Within HSE06, Ga2CdHg3Ag2S8 (No. 1) is found to have a V/N of 23.8 Å³/atom.
Within r2SCAN+DMFT at 600 K with a fixed double counting, paramagnetic, with an assumed rate for phonons, FeZn (P4/mmm) is found to have a ρ_DMFT(600 K) of 111 micro-ohm cm and a thermopower at 600 K from DMFT of -4.1 μV K⁻¹.
La3Ge2Cl (No. 12) was studied in HSE06, where its calculated band gap equals 0.00 eV.
Within r2SCAN, from the Fermi surface, half-Heusler NiMgSb is found to have a mean plasma energy ħω_p of 5.93 eV.
The (11-20) surface of Al3ZnSc4 (No. 166) was studied in r2SCAN, where its workfunction equals 3.93 eV.
Within r2SCAN+U, FeCu3Na4O8 (No. 12) (remark: the magnetic order is undecided) is found to have a total magnetic moment per atom of 0.31 Bohr magnetons per atom.
PtNbGe (No. 62) was studied in Eliashberg theory (on r2SCAN's linear response, with PBEsol's spin-orbit correction), where its γ (r2SCAN, with SOC correction if any) equals 7.84 mJ/(mol K²), its anisotropic Eliashberg T_c (r2SCAN, with any spin-orbit correction) equals 6.3 K, its electron-phonon interaction constant λ equals 1.04, its r2SCAN-based isotropic Migdal–Eliashberg critical temperature corrected for spin-orbit interaction where applicable equals 5.9 K, its relative width of the superconducting gap distribution on the Fermi surface in r2SCAN, with any spin-orbit coupling correction equals 34 % and its intrinsic London penetration depth from r²SCAN, with any correction for spin-orbit coupling equals 118 nm.
Within r2SCAN, Ti3MgN4 (No. 65) is found to have an absolute ratio of negative- to positive-Grüneisen mode contributions to thermal expansion at 300 K, calculated with r²SCAN of 0.00 % and a mean linear thermal expansion coefficient at 300 K within the full quasi-harmonic approximation (r2SCAN) of 8.3 ppm/°C.
Within r2SCAN, Rh4La3P4 (No. 71) is found to have a bulk modulus B of 137 GPa.
Within r2SCAN, from the optical spectrum, Al2Ti5C3 MAX phase is found to have an intraband plasma frequency of 3.47 eV.
Within r2SCAN, TaHf4ScGe4 (No. 83) is found to have a total magnetic moment per atom of 0.07 Bohr magnetons per atom.
V3Ca2O8 (No. 12) (temperature: 300) was studied in Boltzmann equation in the hybrid HSE06, where its mean frequency-normalised phonon linewidth at 300 K from HSE06 Boltzmann transport equals 4.16 % and its wave-like tunneling fraction of κ_L at 300 K from the Boltzmann transport equation with HSE06 equals 12.45 %.